Calculated properties

We ran r2SCAN+rVV10//rev-vdW-DF2 on an adlayer of CH3O on Mo(321) (1.11 nm² cell) (remark: the surface itself rearranges; a forced packing, past saturation) and found that its mean formation energy per adsorbate (16.2 per nm², against CH4(g), H2O(g) and H2(g)) is 1.01 eV.
When self-adsorbed atomic Ru on Ru(101̄1) (slab cell with a surface area of 0.93 nm²) is calculated with optB88-vdW//rev-vdW-DF2 (remark: not checked against measurements; lies above a mixture of thinner and denser layers in rev-vdW-DF2), the mean formation energy per adsorbate (4.3 per nm², against Ru(s)) is 0.55 eV, the mean formation energy per adsorbate (7.6 per nm², against Ru(s)) is 0.46 eV, the mean formation energy per adsorbate (9.7 per nm², against Ru(s)) is 0.28 eV and the mean formation energy per adsorbate (11.9 per nm², against Ru(s)) is 0.17 eV.
We ran RPBE//rev-vdW-DF2 on Si-terminated C54-TiSi₂(111) with an adlayer of SiH (slab cell with a surface area of 1.36 nm²) (remark: not checked against measurements; lies above a mixture of thinner and denser layers in rev-vdW-DF2) and found that its mean formation energy per adsorbate (4.4 per nm², against SiH4(g) and H2(g)) is -0.02 eV.
We ran r2SCAN+rVV10//rev-vdW-DF2 on an adlayer of atomic P on Mo/Si-terminated tetragonal MoSi2(110) (1.25 nm² cell) (remark: not checked against measurements; at best metastable in rev-vdW-DF2) and found that its mean formation energy per adsorbate (16.8 per nm², against PH3(g) and H2(g)) is -0.28 eV.
When EtCp-covered CoSi₂(110) with Co/Si termination (slab cell with a surface area of 1.62 nm²) is calculated with r2SCAN+rVV10//rev-vdW-DF2 (remark: not checked against measurements), the mean formation energy per adsorbate (0.6 per nm², against CH4(g) and H2(g)) is 6.77 eV, the mean formation energy per adsorbate (1.2 per nm², against CH4(g) and H2(g)) is 6.65 eV, the mean formation energy per adsorbate (1.9 per nm², against CH4(g) and H2(g)) is 6.79 eV, the mean formation energy per adsorbate (2.5 per nm², against CH4(g) and H2(g)) is 6.84 eV, the mean formation energy per adsorbate (3.1 per nm², against CH4(g) and H2(g)) is 7.01 eV and the mean formation energy per adsorbate (4.9 per nm², against CH4(g) and H2(g)) is 7.60 eV.
We ran RPBE//rev-vdW-DF2 on an adsorbed CH3C5H4 layer on rhodium (211) (slab cell with a surface area of 1.07 nm²) (remark: not checked against measurements) and found that its mean formation energy per adsorbate (0.9 per nm², against CH4(g) and H2(g)) is 5.96 eV, its mean formation energy per adsorbate (1.9 per nm², against CH4(g) and H2(g)) is 6.08 eV and its mean formation energy per adsorbate (2.8 per nm², against CH4(g) and H2(g)) is 6.56 eV.